Calculated properties

At the HSE level, the (001) surface of monoclinic SrGa2As2 (P2/m) (Ga-terminated, with As beneath, from the bulk band edges) shows an ionization energy of 3.93 eV.
At the r²SCAN level, the (116) surface of tetragonal La2MoO6 (I41/acd) (O-terminated, with 2 O beneath, from the bulk band edges) shows an ionization energy of 6.47 eV.
At the r2SCAN+U level, the (001) surface of triclinic Fe7(PO4)6 (P-1) (O-terminated, with FeO beneath, from the bulk band edges) shows an ionization energy of 5.83 eV.
According to HSE, the (1-20) surface of triclinic Gd4Zr3O12 (P-1) (O-terminated, with O and 2 O beneath, from the bulk band edges) has an ionization energy of 7.09 eV.
At the HSE level, the (110) surface of orthorhombic CuGaSeS (I212121) (CuGaSe2-terminated, with CuGaS2 beneath, from the bulk band edges) shows an ionization energy of 5.79 eV.
According to r²SCAN, the (110) surface of tetragonal BaZrO3 (I4/mcm) (ZrO2-terminated, with BaO beneath, from the bulk band edges) has an ionization energy of 5.70 eV.
According to r2SCAN+rVV10, the (110) surface of monoclinic Ba2SnS4 (P21/c) (Ba-terminated, with S beneath, from the bulk band edges) has an ionization energy of 4.52 eV.
At the HSE level, the (110) surface of Cu3PSe2S2 (Pmn21) (ending in Cu over Se, from the bulk band edges) shows an ionization energy of 5.26 eV.
At the HSE level, the (110) surface of weberite-type La3TaO7 (terminated by half a layer of O, with 2 O and La beneath, from the bulk band edges) shows an ionization energy of 6.51 eV.
At the r2SCAN+rVV10 level, the (101) surface of anti-Ruddlesden-Popper Ca4Sb2O (I4/mmm) (CaO-terminated, with Ca beneath, from the bulk band edges) shows an ionization energy of 2.56 eV.
At the r2SCAN+rVV10 level, the (021) surface of monoclinic Cu2SiTe3 (Cc) (Cu-terminated, with Te, Cu, Te and Cu beneath, from the bulk band edges) shows an ionization energy of 4.86 eV.
According to HSE, the (100) surface of Rb2Pt(CN)4 (Imma) (ending in half a plane of Rb over N, from the bulk band edges) has an ionization energy of 5.41 eV.